First-principles data

C at the Σ5 (001) twist grain boundary in bcc Mo, one segregated atom for every 0.99 nm² of boundary by RPBE (remark: the same calculation in r2SCAN missed its lab check) => ΔE_seg for the lowest-energy segregation site, bulk Mo interstitial reference (negative = attractive) -2.69 eV